zinc nitride (Zn₂N) (space group R-3m) | PBE+D3(BJ) | density of states N(E) averaged over approximately E_F ± 0.2 eV 0.274 states/eV per atom | mean Fermi speed 6.926 10⁵ m/s